Calculated properties

At the r2SCAN level, Sc4PdNi2Cu (R-3m) (biaxially strained by -0.5% in the (10-10) plane) shows a calculated bandgap energy of 0.00 eV.

At the PBEsol level, CaAg3Ga2 (Cmmm) (biaxially strained by -2% in the (001) plane) shows a calculated bandgap energy of 0.00 eV.

According to HSE06, Ta2W3Ti4 (P-3m1) has a calculated bandgap energy of 0.00 eV.

At the RS-DDH level, NaInS2 (P-3m1) shows a calculated bandgap energy of 3.11 eV. In the lab, NaInS2 (R-3m) shows a band gap of 2.3 eV.

According to HSE12s, GeSi3 (R-3) (+1% biaxial strain in the (0001) plane) has a calculated bandgap energy of 0.00 eV.

According to HSE06, CdIn2SiO6 (R-3) has a calculated bandgap energy of 2.87 eV.

According to AM05, ordered PbS0.2Se0.8 (C2/m) has a calculated bandgap energy of 0.26 eV.

According to r²SCAN0, Zn4SSe2Te (R3m) has a calculated bandgap energy of 2.35 eV.